Simulation summary

CaK2Se2 (calcium potassium selenide) (space group #164) / PBEsol+D3(BJ) / effective mass of electrons 0.24 m_0
YBiO2Se (space group #63) / r2SCAN meta-GGA / effective mass of electrons 0.58 m_0
InGa2Al3As6 (indium gallium aluminum arsenide) (space group #156), -1.6% uniaxial strain parallel to [11-20] / r²SCAN+D3(BJ) / effective mass of electrons 0.16 m_0
Pb2ZrTiN4 (lead zirconium titanium nitride) (space group #99) / r2SCAN meta-GGA (remark: doubtful) / effective mass of electrons 0.39 m_0